DFT results

formula, symmetry, system, method, E_ads(H) on an anion [eV]
Ba5 Ir1 O8 (101̄), No. 2, on: anion, r²SCAN, -1.30
Mg1 O6 Pb1 Te1 (110), No. 102, on: anion, r²SCAN, -2.74
Nb5 O24 Sc6 Ti1 (21̄1), No. 2, on: anion, r²SCAN, -2.80
Mg3 Mo7 O24 (001), No. 4, on: anion, r2SCAN+U, -2.34
Ag2 O10 U1 W2 (001), No. 62, -, r²SCAN, -0.46
ilmenite-type CoTiO₃ (0001), -, on: anion, r2SCAN+U, 0.54
LuBiMg2O6, R3, "(11-20) surface, on: anion", r²SCAN, -2.68
Nb1 O28 Pa3 Si3 Th1 V4 (100), No. 1, on: anion, r²SCAN, -1.90
alpha-Mg₂V₂O₇ (010), -, -, r²SCAN, -0.16
AgNb2O6, Pbcn, "(100) surface, on: anion", r²SCAN, -2.00
Ni4V9O27, P1, (100) surface, r2SCAN+U, -2.60
Ba6 Mo5 O24 V1 (001), No. 2, on: anion, r2SCAN+U, -2.68
Nd10SiO4(AsO4)9, I-4, "(120) surface, on: anion", r²SCAN, -3.02
B2 Co1 O6 V1 (101̄4), No. 148, on: anion, r²SCAN, -1.21
Ba3 Ir1 O6 (011), No. 14, on: anion, r²SCAN, -1.09
Cs4 Fe5 Ge7 O24 (100), No. 2, on: anion, r2SCAN+U, -2.58
Mg3Ni4O8, R-3m, "(02-21) surface, on: anion", r2SCAN+U, -1.96
Ca2 Fe1 Li4 O8 Si1 (001), No. 111, "on: anion, u: Fe 1", r2SCAN+U with 1 eV on Fe, -1.57
O3 Ti1 V1 (112̄0), No. 161, -, r2SCAN+U, -0.06
cavoite (CaV₃O₇), -, (100)-oriented surface, r2SCAN+U, 0.22
Cs3 Mo1 O5 (011), No. 72, on: anion, r2SCAN+U, -2.73
Fe5 Ni1 O9 (001), No. 2, on: anion, r2SCAN+U, -1.79